HSE06 hybrid DFT run on Fe6AlSnC2 in P4/mmm, P4/mmm order with 67% unlike pairs finished: density of states within about 0.4 eV of the Fermi level = 0.276 states/eV per atom, spin polarisation near the Fermi level = -31.03 %, largest spin moment on one atom = 2.450 μB